Calculated properties

Within DFT-LDA, ZrO2:La (Pca2₁, 6.25% cation-site substitution, 1.56% of O sites vacant for charge balance) (film orientation (001), biaxial strain -3%, alloy model: one Zr30La2O63 SQS, domain state: single, tensor axes: 1 = long axis, 3 = P direction from the fluorite reference) (remark: not checked against measurements) is found to have an e31 of 0.03 C/m², an e32 of -1.86 C/m², an e15 of 0.15 C/m² and an e24 of 0.91 C/m². Within r2SCAN meta-GGA, orthorhombic Pca2_1 Hf0.5Zr0.5O2 with La and Si on 12.5% and 6.25% of the cation sites and compensating V_O on 3.12% of the O sites (cell and ions relaxed to zero stress, single Hf13Zr13La4Si2O62 SQS cell, single-domain state, 1 along the long axis, 3 along P measured from the fluorite phase) (remark: not checked against measurements; the polar phase is strongly distorted) is found to have an e31 of -0.75 C/m², an e32 of -0.82 C/m², an e15 of -0.10 C/m² and an e24 of 0.46 C/m². Within DFT-LDA, wurtzite AlN alloyed with Ca and Si at 16.7% and 16.7% of the cation sites, respectively (film orientation (0001), -1% biaxial strain, single quasi-random Al32Ca8Si8N48 supercell, mono-domain) (remark: not checked against measurements) is found to have an e31 of -0.70 C/m², an e15 of -0.48 C/m² and an e31,f piezoelectric coefficient of a substrate-clamped film of -1.10 C/m². Hf0.5Zr0.5O2:Sc (Pca2₁, 12.5% cation-site substitution, 3.12% of O sites vacant for charge balance) (cell and ions relaxed to zero stress, single Hf14Zr14Sc4O62 SQS cell, single-domain state, 1 along the long axis, 3 along P measured from the fluorite phase) was studied in r2SCAN meta-GGA (remark: not checked against measurements), where its e31 equals -0.09 C/m², its e32 equals -1.37 C/m², its e15 equals 0.00 C/m² and its e24 equals 0.74 C/m².